SCAN gives Ga substituting for Sn (GaSn) in ordered Sn<sub>0.125</sub>Si<sub>0.875</sub> in I-42m, no. 121 (site fraction 1/4) (remark: doubtful: it includes the strain energy of another functional's geometry) a substitution energy of 0.22 eV.